Calculated properties

Within PBEsol+U+V (U and V by linear response), RbFeF3 (Cmmm) is found to have a highest PBEsol+U+V on-site magnetic moment of 3.45 μ_B. Within PBEsol+U+V (U and V by linear response), rhombohedral MnTiB2O6 (R-3) (element: Mn) is found to have a highest PBEsol+U+V on-site magnetic moment of 4.33 μ_B. rhombohedral TiCoO3 (R3c) (element: Co) was studied in PBEsol+U+V (U and V by linear response), where its highest PBEsol+U+V on-site magnetic moment equals 2.58 μ_B. orthorhombic CrGe2O6 (Amm2) (element: Cr) was studied in PBEsol+U+V (U and V by linear response), where its highest PBEsol+U+V on-site magnetic moment equals 1.94 μ_B. Within PBEsol+U+V (U and V by linear response), zinc-blende CoO (F-43m) (element: Co) is found to have a highest PBEsol+U+V on-site magnetic moment of 2.47 μ_B. Within PBEsol+U+V (U and V by linear response), SrCrCl4 (I4/mcm) (element: Cr) is found to have a highest PBEsol+U+V on-site magnetic moment of 3.46 μ_B. AlCrO3 (R32) (element: Cr) was studied in PBEsol+U+V (U and V by linear response), where its highest PBEsol+U+V on-site magnetic moment equals 2.46 μ_B. orthorhombic VFe2O4 (Imma) (element: Fe) was studied in PBEsol+U+V (U and V by linear response), where its highest PBEsol+U+V on-site magnetic moment equals 3.69 μ_B. Within PBEsol+U+V (U and V by linear response), orthorhombic FeCuBaS3 (Ama2) (element: Fe) is found to have a highest PBEsol+U+V on-site magnetic moment of 3.26 μ_B. Within PBEsol+U+V (U and V by linear response), tetragonal CrNi2O5 (I4_1/amd) (element: Ni) is found to have a highest PBEsol+U+V on-site magnetic moment of 1.66 μ_B. Within PBEsol+U+V (U and V by linear response), Ac2NiMnO6 (R-3) (element: Mn) is found to have a highest PBEsol+U+V on-site magnetic moment of 2.92 μ_B. Within PBEsol+U+V (U and V by linear response), orthorhombic GaCo2AgSe4 (Pmn2_1) (element: Co) is found to have a highest PBEsol+U+V on-site magnetic moment of 2.50 μ_B.